- rhombohedral In5 N3 P2 (space group R-3m): PET-OMAD-S (machine-learned potential) lowest optical phonon frequency at Γ (imaginary shown as negative) 61.39 1/cm
- orthorhombic Be1 Cd4 Se3 Te2 (space group Imm2): PET-OMat-S (machine-learned potential) lowest optical phonon frequency at Γ (imaginary shown as negative) 28.52 1/cm
- hexagonal bismuth tellurochloride (space group P6_3mc): rev-vdW-DF2 lowest optical phonon frequency at Γ (imaginary shown as negative) 20.26 1/cm, direction-averaged lattice contribution to the thermal conductivity at room temperature 2.345 W/(m·K), κL perpendicular to c at room temperature 3.147 W/(m·K), lattice thermal conductivity κL along c at room temperature 0.741 W/(m·K), average κL at room temperature (isotopically pure) 2.357 W/(m·K)
- cubic Bi1 Hf3 (space group Pm-3n): DFT-PBEsol lowest optical phonon frequency at Γ (imaginary shown as negative) 54.55 1/cm
- rhombohedral Ca1 Li2 Na2 P2 (space group R-3m), fixed Na2Li2SrP2 cell: DFT-PBEsol lowest optical phonon frequency at Γ (imaginary shown as negative) 114.6 1/cm
- orthorhombic Cd1 Pb2 S3 (space group Immm), biaxially strained by +1.5% in the (001) plane: DFT-PBEsol lowest optical phonon frequency at Γ (imaginary shown as negative) -59.72 1/cm
- trigonal S4 Se6 Sn4 Ti1 (space group P3m1), (0001)-plane biaxial strain: +2.25%, cell clamped out of plane: rVV10 lowest optical phonon frequency at Γ (imaginary shown as negative) -87.36 1/cm
- monoclinic Cd1 Ir1 Sr2 (space group Cm), biaxially strained by +0.75% in the (001) plane: MACE-MPA-0 (machine-learned potential) lowest optical phonon frequency at Γ (imaginary shown as negative) 66.26 1/cm
- rhombohedral B1 Br2 Mg1 O3 Rb1 Zn1 (space group R3): DFT-HSE06 lowest optical phonon frequency at Γ (imaginary shown as negative) 35.30 1/cm
- tetragonal Al1 Pt2 W1 (space group P4/mmm): PET-OMAD-S (machine-learned potential) lowest optical phonon frequency at Γ (imaginary shown as negative) 81.48 1/cm
- monoclinic Cd1 Cu1 I3 (space group C2/m): r²SCAN+D3(BJ) lowest optical phonon frequency at Γ (imaginary shown as negative) 26.48 1/cm, mean clamped-ion dielectric constant 5.144, direction-averaged n(0) 2.268
- Ca2CuO3 (space group Immm), -3% uniaxial strain along [100]: PET-OMat-S (machine-learned potential) lowest optical phonon frequency at Γ (imaginary shown as negative) 157.8 1/cm
- cubic Cs2 H6 In1 Na1 (space group Fm-3m), under an applied pressure of 4.5 GPa: PBEsol+D3(BJ)-ATM lowest optical phonon frequency at Γ (imaginary shown as negative) 95.84 1/cm, mean clamped-ion dielectric constant 4.556, direction-averaged n(0) 2.135, extraordinary minus ordinary refractive index 0.000
- monoclinic Cu2 K2 S4 Th1 (space group C2/m), under an applied pressure of 4.5 GPa: PET-OMat-S+D3(BJ) (machine-learned potential) lowest optical phonon frequency at Γ (imaginary shown as negative) 83.23 1/cm
- tetragonal Co1 Mo1 Nb2 (space group P4/mmm): SevenNet-l3i5 (machine-learned potential) lowest optical phonon frequency at Γ (imaginary shown as negative) 51.90 1/cm
- Ta3In (space group P4/mmm): DFT-PBEsol lowest optical phonon frequency at Γ (imaginary shown as negative) 110.2 1/cm
- tetragonal silver(II) sulfate (space group I-4): MACE-MPA-0 (machine-learned potential) (remark: doubtful: it relaxed to a cell whose proportions differ from the given one's by over 8%) lowest optical phonon frequency at Γ (imaginary shown as negative) 33.23 1/cm
- Pb2Ge3C (space group Imm2): DFT-r2SCAN lowest optical phonon frequency at Γ (imaginary shown as negative) 23.84 1/cm
- Sc6As3TeSe2 (space group C2/m): DFT-r2SCAN lowest optical phonon frequency at Γ (imaginary shown as negative) 96.52 1/cm
- trigonal Ge9 Pb1 Sn2 (space group P3m1): GFN1-xTB (tight binding) lowest optical phonon frequency at Γ (imaginary shown as negative) 23.17 1/cm
- anatase-type TaNO, biaxially strained by +0.75% in the (001) plane: DFT-PBEsol lowest optical phonon frequency at Γ (imaginary shown as negative) 89.74 1/cm, mean clamped-ion dielectric constant 7.542, direction-averaged n(0) 2.746
- tetragonal Hf1 Mo1 Nb2 (space group P4/mmm): DFT-HSE06 lowest optical phonon frequency at Γ (imaginary shown as negative) 103.4 1/cm
- rhombohedral Bi2 Ga2 In3 P3 (space group R3m): MACE-MPA-0 (machine-learned potential) lowest optical phonon frequency at Γ (imaginary shown as negative) 13.81 1/cm
- Ca2SnS3 (space group P-3m1): DFT-PBEsol (remark: doubtful) lowest optical phonon frequency at Γ (imaginary shown as negative) 64.19 1/cm
- LaMgAg2In2 (space group P-3m1): DFT-HSE06 lowest optical phonon frequency at Γ (imaginary shown as negative) 45.25 1/cm
- orthorhombic Mo1 Nb3 (space group Immm): HSE03 lowest optical phonon frequency at Γ (imaginary shown as negative) 169.7 1/cm
- tetragonal Hg1 Mg1 Se2 (space group I-42d), under uniaxial strain of +1% in the [001] direction: DFT (LDA) lowest optical phonon frequency at Γ (imaginary shown as negative) 17.33 1/cm
- tetragonal Ba1 Ga2 Si2 Sr1 (space group P4mm): DFT-PBEsol lowest optical phonon frequency at Γ (imaginary shown as negative) 52.93 1/cm, basal-plane ρe-ph at room temperature 30.86 μΩ cm, ρc (phonon-limited, 300 K) 274.6 μΩ cm, electron-phonon coupling strength λ 0.783, electron mean free path at room temperature 3.980 nm
- Hf2S (space group P63/mmc), +2.4% biaxial strain in the (10-10) plane, other dimensions held: DFT-PBEsol lowest optical phonon frequency at Γ (imaginary shown as negative) 70.61 1/cm
- tetragonal C1 Ge2 Pb2 Sn1 (space group I-4m2): WC lowest optical phonon frequency at Γ (imaginary shown as negative) 35.01 1/cm
- monoclinic Ga1 In1 S1 Te2 (space group Cc), biaxially strained by -1% in the (001) plane: DFT-PBEsol lowest optical phonon frequency at Γ (imaginary shown as negative) 35.48 1/cm
- tetragonal B2 Co2 Ta1 (space group I4/mmm), (110)-plane biaxial strain: -2.25%, cell clamped out of plane: SevenNet-l3i5 (machine-learned potential) lowest optical phonon frequency at Γ (imaginary shown as negative) 149.1 1/cm